First-principles data

hafnon (hafnium silicate), neutral vacant O site, O-rich chemical potentials by DFT (r2SCAN) -> ΔE$_{f}$ 6.19 eV
SbOF$_{3}$(001) [P$\bar{1}$], top layer F, then F and SbF, from the bulk band edges by hybrid DFT (HSE06) -> valence band maximum below the vacuum level 11.23 eV
Ce3Ga4Cl [I4/mcm], (110) surface, ending in half a plane of Ce2Cl2 over Ce by DFT (r2SCAN) -> vertical relaxation of surface chlorine (negative towards the centre of the slab) 0.15 Å, vertical relaxation of surface cerium (negative towards the centre of the slab) -0.19 Å
SrCo$_{2}$(PO$_{4}$)$_{2}$(001) [P$\bar{1}$], top layer Co, then O, from the bulk band edges by r2SCAN+U -> electron affinity 2.99 eV
GaAlP$_{2}$ [R3m], P-on-Al antisite defect by r2SCAN with HSE06 band edges -> transition level ε(+2/+1) measured from the VBM 1.17 eV, transition level ε(+2/+1) measured down from the CBM 1.09 eV, transition level ε(+1/0) measured from the VBM 1.44 eV, transition level ε(+1/0) measured down from the CBM 0.83 eV, transition level ε(0/−1) measured from the VBM 2.10 eV, transition level ε(0/−1) measured down from the CBM 0.16 eV
BaSrMn2O6 [P63/mmc], (10-10) surface, ending in half a plane of Ba2O2 over 2 O by r2SCAN+U -> vertical relaxation of surface barium (negative towards the centre of the slab) -0.14 Å, vertical relaxation of surface oxygen (negative towards the centre of the slab) -0.24 Å
La$_{11}$Y$_{5}$O$_{24}$(110) [C2], top layer LaO$_{2}$, then Y$_{2}$O, from the bulk band edges by hybrid DFT (HSE06) -> valence band maximum below the vacuum level 5.30 eV
Ba$_{2}$BiTaO$_{6}$ [C2/m], vacant O site, Wyckoff position 8j (0.03, 0.27, 0.31) by r2SCAN with HSE06 band edges (remark: further charges may be stable; The perfect crystal gains by a distortion that a defect or a carrier set off in another calculation, so it is probably unstable at 0 K, and these numbers are for the undistorted form) -> transition level ε(+2/0) measured from the VBM 2.16 eV, transition level ε(+2/0) measured down from the CBM 1.37 eV
sodalite-type Mg$_{4}$P$_{6}$N$_{12}$S, Si-on-N substitution by hybrid DFT (HSE06) -> transition level ε(+3/+2) measured from the VBM 0.68 eV, transition level ε(+3/+2) measured down from the CBM 5.67 eV, transition level ε(+2/+1) measured from the VBM 1.12 eV, transition level ε(+2/+1) measured down from the CBM 5.23 eV, transition level ε(+1/0) measured from the VBM 3.33 eV, transition level ε(+1/0) measured down from the CBM 3.02 eV
Hf$_{3}$ZrO$_{8}$ [I$\bar{4}$2m], N-on-O substitution, lattice site 8i, frac. coords [0.25, 0.25, 0.1] by r2SCAN with HSE06 band edges (remark: further charges may be stable) -> transition level ε(+3/+1) measured from the VBM 1.89 eV, transition level ε(+3/+1) measured down from the CBM 4.27 eV, transition level ε(+1/−1) measured from the VBM 2.33 eV, transition level ε(+1/−1) measured down from the CBM 3.82 eV
NaPrO$_{2}$ [I4$_{1}$/amd], Zr-on-Pr substitution, at the allowed chemical potentials that minimize its formation energy by r2SCAN with HSE06 band edges (remark: further charges may be stable) -> formation energy ΔE$_{f}$ with the Fermi level at the center of the bandgap -0.38 eV
BaSr$_{3}$S$_{4}$(001) [P4/mmm], top layer BaS, then SrS, from the bulk band edges by hybrid DFT (HSE06) -> valence band maximum below the vacuum level 4.54 eV